Calculated properties

* polar orthorhombic Pca2₁ Hf₀.₅Zr₀.₅O₂ with Si on an Hf site paired with a vacant O site at the 180° domain wall on (010), with the tetragonal pattern reversed and the polar layers in register, which is locally Pbca, cations ordered in planes that alternate along c, charge 0, defect at (0, 0, 0) and (0.25, -0.25, -0.25) of the non-polar parent's cell, 3-fold O site, one defect per 53 Å² of wall: r²SCAN+rVV10 shortest bond length of Si at its most favourable position at the domain wall 1.67 angstrom, Q_B(Si), lowest-energy site at the wall 3.30 e, d_min(Si) in the preferred domain 1.67 angstrom, net Bader charge of Si in the lower-energy domain 3.30 e
* Si in place of Zr at the 180° domain wall on (100) in polar orthorhombic (Pca21) ZrO2, with the tetragonal pattern kept and the polar layers in register, charge 0, defect at (0, 0, 0) of the non-polar parent's cell, one defect per 51 Å² of wall: r²SCAN+rVV10 shortest bond length of Si at its most favourable position at the domain wall 1.67 angstrom, Q_B(Si), lowest-energy site at the wall 3.30 e, d_min(Si) in the preferred domain 1.67 angstrom, net Bader charge of Si in the lower-energy domain 3.30 e